{"compound": "a-Si3N4 slab terminated by NH2 (4.3 nm⁻²) and NH (4.3 nm⁻²)", "system": "reaction N-H* + SiMe3Cl → N-SiMe3* + HCl (SiMe3Cl = chlorotrimethylsilane), surface cell area 1.16 nm², p = 10 Pa", "method": "transition-state theory on optB88-vdW//r²SCAN+rVV10", "remark": "r2SCAN+rVV10 missed its lab check on sticking probabilities; its edge-sharing tetrahedra may be unusually reactive; one patch of a glass that a learned potential made; the adsorbed by-product has given its proton to another atom; the slab has a lower form", "log10 of the reverse rate constant in s⁻¹ (250 °C)": 1.8}
{"compound": "first activated complex in the rupture of the Ge-Si bond of the SiGe model cluster Ge(SiH3)(OH)2-SiH3 by H2O in aqueous medium", "system": "3 further explicit waters, in pure water, associative path; at this point: Ge-O forms and 2 H transfers", "method": "B3LYP-D4/C-PCM", "Ge-Si distance (bond to the leaving group) [Å]": 2.390, "magnitude of the imaginary frequency [cm-1]": 693, "Ge-O distance (forming bond) [Å]": 2.334, "angle between the forming bond and the bond to the leaving group [degrees]": 82}
{"compound": "LaPd5", "space_group": "#191", "system": "r2SCAN-optimized geometry", "method": "LAK + Boltzmann transport with a constant mean free path", "remark": "the same calculation in r2SCAN missed its lab check", "ordinary weak-field Hall coefficient at 295 K (negative if electron-like) (field along a) [×10⁻¹⁰ m³/C]": 1.64, "ordinary weak-field Hall coefficient at 295 K (negative if electron-like) (field along c) [×10⁻¹⁰ m³/C]": 2.99, "ordinary weak-field Hall coefficient at 295 K (negative if electron-like) (averaged over directions) [×10⁻¹⁰ m³/C]": 2.09}
{"compound": "amorphous oxide of In and Zn in the atomic ratio 1:2", "system": "O atom (of those within 4 Å) whose 1s level changes most at an O vacancy (charge +2)", "method": "LAK on r²SCAN geometries", "remark": "such values missed their lab check; a learned potential made the glass; some sites aren't minima in HSE06; some sites include a lasting rearrangement of the glass", "size of the quadrupole coupling C_Q of ¹⁷O (mean over 8 sites) [MHz]": 3.32, "size of the quadrupole coupling C_Q of ¹⁷O (lowest of 8 sites) [MHz]": 1.46, "size of the quadrupole coupling C_Q of ¹⁷O (highest of 8 sites) [MHz]": 5.06, "scatter (1σ) of the size of the quadrupole coupling C_Q of ¹⁷O (over 8 sites) [MHz]": 1.20}
{"compound": "a-InGaZnO (In:Ga:Zn = 3:1:2)", "system": "O atom (neighbours Zn at 2.03 Å (which has 4 O), In at 2.12 Å (6 O), In at 2.14 Å (5 O), Zn at 2.23 Å (4 O); 3.64 Å from the defect) at an O vacancy holding two H (charge 0; as two H on metals; the missing O was bonded to 2 In, 1 Ga and 1 Zn; nearest metals In at 2.1 Å, In at 2.1 Å, Ga at 2.3 Å, Zn at 2.8 Å and Ga at 3.3 Å)", "method": "LAK ΔSCF on r²SCAN geometries", "remark": "not checked against measurements; a learned potential made the glass; includes a lasting rearrangement of the glass", "core-level O 1s binding-energy shift (relative to its element's mean in the defect-free film) [eV]": -0.29}
{"compound": "bare CoSi2(111), ending in a Si-Co-Si trilayer", "system": "In atom (bonded to 3 Cl, and to Co and Si of the surface) of intact adsorbed InCl3, coverage 0.91 per nm²", "method": "r²SCAN on r²SCAN+rVV10 geometries", "remark": "at best metastable, as a reacted form is lower", "Bader charge of In (ground state) [e]": 1.14, "Bader charge of In (with the core hole, counting its charge) [e]": 1.29, "adsorbate's gain of Bader electrons with the core hole (which overstates the charge transfer)": 0.81}
{"compound": "ferroelectric LiNbO3", "space_group": "R3c", "system": "Ru on Li's site", "method": "r²SCAN", "remark": "the spin is unsure", "unpaired electrons (charge +7)": 0.0, "unpaired electrons (charge +6)": 1, "unpaired electrons (charge +5)": 2, "unpaired electrons (charge +4)": 3, "unpaired electrons (charge +3)": 2, "unpaired electrons (charge +2)": 1}
{"compound": "gas-phase protolysis Ru(EtCp)2 + HI → Ru(EtCp)I + EtCpH", "system": "EtCpH: 1-ethylcyclopentadiene", "method": "PBE0-D3(BJ)//ωB97X-D3(BJ)", "remark": "the same calculation in ωB97M-V missed its lab check on activation energies; the saddle lies below the separated products", "activation enthalpy at 298 K (from separated reactants, singlet path) [kJ/mol]": 92.7}
{"compound": "isolated neutral Ca–Re atom pair", "system": "lowest electronic state found, head-on collision, vs. center-of-mass energy", "method": "scalar-relativistic PBE0", "remark": "not checked against measurements; lacks spin-orbit coupling, which matters here", "distance of closest approach (at 1 eV) [Å]": 2.002, "distance of closest approach (at 3 eV) [Å]": 1.806, "distance of closest approach (at 10 eV) [Å]": 1.565, "distance of closest approach (at 30 eV) [Å]": 1.336, "distance of closest approach (at 100 eV) [Å]": 1.071}
{"compound": "the gas-phase dissociation Ir(hfac)(cod)⁻ → Ir(cod)⁻ + hfac", "system": "cod: 1,5-cyclooctadiene, hfac: hexafluoroacetylacetonato", "method": "ωB97M-V//ωB97X-D3(BJ)", "remark": "not checked against measurements", "dissociation energy at 0 K [eV]": 6.81}
{"compound": "a-SiO2 slab with 4.1 surface OH per nm²", "system": "reaction [C2H3O2]* + MoO2Br2 → Br* + [C2H3O2]MoO2Br at a full inhibitor layer of acetic acid (bound by AcOH + OH* → C2H3O2* + H2O; 3.4 per nm²), 1.45 nm² of surface per supercell", "method": "r²SCAN+rVV10", "remark": "not checked against measurements; one patch of a glass that a learned potential made; the by-product is still bonded; the slab has a lower form", "reaction energy (from the separated reactants to an intermediate that still holds the by-product) [eV]": 0.51}
{"compound": "Al(CH3)2F adsorbed on Mo(321)", "method": "detailed balance with unit sticking on optB88-vdW//rev-vdW-DF2", "remark": "the same calculation in rev-vdW-DF2 missed its lab check on binding energies", "log10 of the desorption rate constant in s⁻¹ (200 °C)": -5.6, "log10 of the desorption rate constant in s⁻¹ (300 °C)": -1.4, "log10 of the desorption rate constant in s⁻¹ (400 °C)": 1.6}
{"compound": "B-Ta2O5", "space_group": "C2/c", "system": "interstitial Ti", "method": "G0W0@r²SCAN + r²SCAN relaxation energies", "remark": "a lower state may be missing; less sure for a partly filled d or f shell; the host's gap is unsure; not converged with the cell's size; not checked against measurements", "transition level above valence band (+4/+3) [eV]": 3.52}
{"compound": "clean NiO(100) surface", "system": "reaction Ni* + 2 Hhfac(g) → Ni vacancy holding 2 H + Ni(hfac)2(g) at a top Ni atom (originally bonded to 5 O), periodic surface cell, 1.38 nm² in area", "method": "rev-vdW-DF2//r²SCAN+rVV10", "remark": "r2SCAN+rVV10 missed its lab check on which materials etch; a structure isn't fully relaxed; another spin state is close in energy", "overall reaction energy per atom removed [eV]": -0.89}
{"compound": "Hhfac adsorbed on Cu(111)", "system": "Hhfac: hexafluoroacetylacetone (enol)", "method": "RPBE//rev-vdW-DF2", "remark": "the same calculation in rev-vdW-DF2 missed its lab check", "adsorption energy (negative if bound) [eV]": 0.35, "formation energy (against H2O(g), CH4(g), HF(g) and H2(g)) [eV]": 11.68}
{"compound": "V_Mo with a neighbouring H adatom in free-standing 1L 2H-MoTe2", "method": "HSE", "remark": "the same atoms are lower as another defect; a lower bound, as the guest's own compounds aren't counted; not checked against measurements", "formation energy when neutral (Mo-rich, with H from H2 gas) [eV]": 4.22, "formation energy when neutral (Te-rich, with H from H2 gas) [eV]": 3.22}
{"compound": "the gas-phase dissociative electron attachment e⁻ + NiF(OH) → Ni(OH)⁻ + F", "method": "CCSD(T)//ωB97X-D3(BJ)", "remark": "not checked against measurements; a ground state's spin is unsure", "thermochemical threshold energy at 0 K [eV]": 4.17}
{"compound": "the reaction cyclo[CH(SiI3)CHCHCHCH]* → (Cp)* + SiI3* on Ru/Si-terminated CsCl-type RuSi(110)", "method": "RPBE//rev-vdW-DF2", "activation barrier from the adsorbed reactant [eV]": 1.32, "energy of the transition state relative to the gas-phase reactant [eV]": 1.37}
{"compound": "gaseous TaHCl3", "system": "name: trichlorohydridotantalum", "method": "r²SCAN-D4//ωB97X-D3(BJ)", "remark": "not checked against measurements", "vertical ionization energy [eV]": 7.64, "adiabatic ionization energy [eV]": 7.27, "vertical electron affinity [eV]": 1.34, "adiabatic electron affinity [eV]": 1.57, "anion vertical detachment energy [eV]": 1.99}
{"compound": "4H-CSi", "system": "indium replacing carbon (InC), polytype 4H, site C_h, q = -1, N_def = 1E20 cm^-3, carrier scattering excluded", "method": "HSE06 (partly with r²SCAN force constants) + T-matrix and Boltzmann transport", "remark": "the same calculation in r2SCAN missed its lab check on dopants that give free carriers; the defect's scattering is probably a little low; from a small supercell, whose images affect the defect strongly", "lattice thermal conductivity at 300 K (perpendicular to c) [W/(m K)]": 148, "lattice thermal conductivity at 300 K (along c) [W/(m K)]": 135}
{"compound": "low-density amorphous InGaZnO4 (5.53 g/cm³)", "system": "O atom (neighbours Zn at 1.98 Å (which has 4 O), Zn at 2.02 Å (4 O), In at 2.17 Å (5 O), In at 2.18 Å (6 O); 2.42 Å from the defect) at interstitial H (charge 0; as H on metal; nearest metals Zn at 1.8 Å, Zn at 1.8 Å, Zn at 3.4 Å, Zn at 3.4 Å and Ga at 3.5 Å)", "method": "LAK on r²SCAN geometries", "remark": "a learned potential made the glass; this form is never the stable one in HSE06", "isotropic ¹⁷O hyperfine coupling [MHz]": -43.8, "principal ¹⁷O hyperfine value (smallest in size) [MHz]": -29.7, "principal ¹⁷O hyperfine value (middle in size) [MHz]": -30.0, "principal ¹⁷O hyperfine value (largest in size) [MHz]": -71.6}
{"compound": "the reaction C2H6* → C2H5* + H* on Si-terminated NbSi2(10-12)", "method": "rev-vdW-DF2", "C-H distance in the transition state (breaking bond) [Å]": 1.70, "magnitude of the transition state's imaginary frequency (rigid slab) [cm-1]": 616, "net Bader charge on the adsorbate in the transition state [e]": -0.58, "zero-point correction to the forward barrier [eV]": -0.15}
{"compound": "H-terminated Si(001)-(2×1) apart from the reaction site, with one subsurface Sb atom directly below the reaction site", "system": "reaction B2H6(g) → BH3* + BH3(g) (dissociative adsorption) at the two atoms of one dimer (bare Si and bare Si), slab model with a 2.36 nm² lateral cell", "method": "r²SCAN+rVV10", "zero-point correction to the adsorption energy before reaction [eV]": 0.02, "zero-point correction to the reaction energy (from the separated reactants to the separated products) [eV]": -0.19}
{"compound": "Si(111) surface with every top-layer atom capped by a single Cl", "system": "recoil ejection of SiCl from the surface, kick 25° from the outward normal at a random open azimuth to the group SiCl as a whole, which has 3 Si-Si bonds to the surface and whose Si lies 2.06 Å below the highest atom, 1.15 nm² cell at 0 K, one trajectory after a recoil of 9.819 eV", "method": "r²SCAN molecular dynamics", "greatest force pulling the SiCl back [eV/Å]": 4.07, "rise of the SiCl at the greatest force [Å]": 1.00, "angle of its flight from the normal (as the SiCl comes clear) [degrees]": 54, "kinetic energy of its lateral motion (as the SiCl comes clear) [eV]": 1.07, "kinetic energy of its rotation and vibration (as the SiCl comes clear) [eV]": 0.73, "kinetic energy of the slab (as the SiCl comes clear) [eV]": 0.94}
{"compound": "amorphous In–Zn mixed oxide, In:Zn = 1:1 in at.%", "method": "r²SCAN", "remark": "a learned potential made the glass", "share of linked metal-oxygen polyhedra that share a corner [%]": 77, "share of linked metal-oxygen polyhedra that share an edge [%]": 22, "share of linked metal-oxygen polyhedra that share a face [%]": 0}
{"compound": "AlMe2Cl adsorbed on bare amorphous Al2O3", "system": "not dissociated, surface concentration 0.90E14 cm-2", "method": "rev-vdW-DF2//r²SCAN+rVV10", "remark": "not checked against measurements; one small patch, and a learned potential made the glass; counts from the monomer, though the vapour can be largely dimers; at best metastable, as a reacted form is lower in r2SCAN+rVV10", "adsorption energy (negative if bound) [eV]": -2.57}
{"compound": "wurtzite-type ZnO with lithium substituted on 4.17% and aluminum on 4.17% of the cation sites", "system": "fully relaxed, single Zn44Li2Al2O48 SQS", "method": "r²SCAN+rVV10", "remark": "not checked against measurements", "longitudinal sound speed along c at open circuit [km/s]": 6.51}
{"compound": "Ruddlesden–Popper (RP) compound Sr3Ti2O7", "system": "biaxially strained (001) film, ε = -0.5%, space group I4/mmm", "method": "r²SCAN+rVV10", "remark": "not checked against measurements", "effective coordination number of Ti": 6, "largest displacement of Ti from its ideal site [Å]": 0.04, "largest displacement of O from its ideal site [Å]": 0.05}
{"compound": "step Al(N(CH3)2)(CH3)* → Al(CH3)* + N(CH3)2* on the Al/Sc-terminated Al3Sc(111) surface", "method": "RPBE//rev-vdW-DF2", "remark": "this method puts whole depositions too far uphill", "reaction energy (each species adsorbed separately) [eV]": 0.34}
{"compound": "sinoite (N2OSi2)", "system": "phosphorus interstitial (P_i)", "method": "G0W0@r²SCAN + r²SCAN relaxation energies", "remark": "a lower state may be missing; an unsure finite-size correction; the host's gap may be too narrow; not converged with the cell's size; not checked against measurements", "transition level above valence band (+3/+2) [eV]": 1.16, "transition level above valence band (+2/+1) [eV]": 2.14, "transition level above valence band (-1/-3) [eV]": 6.33}
{"compound": "a-InGaZnO (In:Ga:Zn = 2:2:1)", "system": "O atom (bonded to 1 In, 1 Ga and 1 Zn; 3.27 Å from the defect) at interstitial H (charge -1; as a hydroxyl; nearest metals Zn at 2.5 Å, In at 2.7 Å, Zn at 2.7 Å, In at 3.0 Å and Ga at 3.1 Å)", "method": "HSE06 on r²SCAN geometries", "remark": "such values missed their lab check; a learned potential made the glass; metals trap two of the electrons, and in HSE06 such forms are almost never as stable as charge +1", "quadrupole coupling C_Q of ¹⁷O [MHz]": 3.22}
{"compound": "formation of Mo(NH2)I2* and I* from Mo(NH2)I3* on the Mo/N-terminated β-Mo2N(001) slab", "method": "RPBE//rev-vdW-DF2", "remark": "the program warned about an electronic state; close to its periodic image, so may depend on the cell's size; further bonds break past the saddle; the top lies below the separated reactants or products", "activation barrier from the adsorbed reactant [eV]": -0.02}